Calculated properties

Crystal	Functional	Remark	Result
pyrite-type PtAs2(100)/γ-Li3PO4(101) interface	r2SCAN+rVV10	-	work of separation 0.466 J/m2; minimum interfacial distance 1.93 Å; dipole potential step across the interface 1.05 eV
P-4m2 InGaP2(112) [zincblende (110)] on Fd-3m Ge(110), fit 2	r2SCAN+rVV10	-	work of separation 2.14 J/m2; minimum interfacial distance 2.36 Å; dipole potential step across the interface -0.131 eV
rock-salt LiF(100)/cubic GaAs(100) interface	r2SCAN+rVV10	-	work of separation 0.344 J/m2; minimum interfacial distance 2.24 Å; dipole potential step across the interface -1.42 eV
Au(111) bonded to polar orthorhombic hafnia-type HfO2(110)	r2SCAN+rVV10	this method failed a lab check: a work of adhesion's change between two substrates	work of separation 1.04 J/m2; work of adhesion (capped at twice the metal surface energy) 1.04 J/m2; Young–Dupré contact angle 98.5 deg
tetragonal BaS3(100)/orthorhombic K2PtS2(011) interface	r2SCAN+rVV10	-	work of separation 0.300 J/m2; minimum interfacial distance 3.05 Å; dipole potential step across the interface 0.777 eV
cubic HfRu(110)/hexagonal Hf2S(0001) interface, coincidence cell 4	r2SCAN+rVV10	-	work of separation 4.16 J/m2; minimum interfacial distance 2.69 Å; contact potential across the interface -0.0434 eV
hexagonal Ti(10-10)/hexagonal Ti2InN(10-10) interface	r2SCAN+rVV10	-	work of separation 3.06 J/m2; minimum interfacial distance 2.20 Å; contact potential across the interface 0.102 eV
hexagonal MoN(10-11)/bcc W(110) interface	r2SCAN+rVV10	-	work of separation 5.19 J/m2; minimum interfacial distance 2.01 Å; contact potential across the interface -1.04 eV
orthorhombic V3B4(001)/fcc Cu(110) interface, coincidence cell 3	r2SCAN+rVV10	-	work of separation 3.93 J/m2; minimum interfacial distance 2.12 Å; contact potential across the interface -0.502 eV
Ag(111) bonded to Al-terminated Nb2AlC(0001)	r2SCAN+rVV10	-	work of separation 2.60 J/m2; work of adhesion (capped at twice the metal surface energy) 2.48 J/m2; Young–Dupré contact angle 0 deg; interface spacing 2.28 Å
hexagonal Nb2AlC(0001)/hexagonal TaSi2(0001) interface	r2SCAN+rVV10	-	work of separation 5.22 J/m2; minimum interfacial distance 2.53 Å; contact potential across the interface 0.487 eV
P-42m AgIn5Se8(001) on F-43m ZnSe(110)	r2SCAN+rVV10	-	work of separation 0.236 J/m2; minimum interfacial distance 2.86 Å; dipole potential step across the interface 0.278 eV